1. hexagonal SrCa₂I₆ in P-6, #174: r2SCAN mean electronic relative permittivity 4.480, long-wavelength refractive index (mean over directions) 2.117, birefringence (extraordinary less ordinary index) -0.024
2. tetragonal lithium orthoniobate in I4/mmm, #139, pressurized to 3 GPa: PBEsol (remark: doubtful) mean electronic relative permittivity 4.967, long-wavelength refractive index (mean over directions) 2.229
3. rhombohedral thallium hexafluoroantimonate in R-3, #148: LDA mean electronic relative permittivity 2.542, long-wavelength refractive index (mean over directions) 1.595, birefringence (extraordinary less ordinary index) 0.021
4. tetragonal Ca₃In₂O₆ in I4/mmm, #139: LDA mean electronic relative permittivity 4.344, long-wavelength refractive index (mean over directions) 2.084, birefringence (extraordinary less ordinary index) -0.069